DFT results

r²SCAN predicts that LaAsO (space group #63) has an atomic volume of 20.2 Å³/atom. r²SCAN predicts that Na₄Cl (space group #166) has a r2SCAN logarithmically averaged phonon energy ħω_log of 9.5 meV and a λ⟨ω²⟩ (r2SCAN) of 38 meV². Eliashberg theory (on r2SCAN's linear response, with PBEsol's spin-orbit correction) gives Heusler ScPd2Sn (space group Fm-3m) (spin-orbit: if heavy) an isotropic Eliashberg Tc (r2SCAN, SOC-corrected where applicable) of 2.8 K, an anisotropic Eliashberg Tc with the r2SCAN functional (incl. SOC correction, if any) of 3.1 K, a λep (r2SCAN, with any SOC correction) of 0.77, an α²F-weighted log-average phonon energy from r2SCAN, including any correction for SOC of 7.5 meV, a Sommerfeld constant from r2SCAN with any spin-orbit coupling correction included of 7.14 mJ/(mol K²) and a defect-free London length λL calculated with r2SCAN, including the spin-orbit correction if any of 59 nm. r2SCAN+rVV10 gives magnesium selenite (MgSeO₃) (space group #62) a net spin moment of 0.00 μB/atom.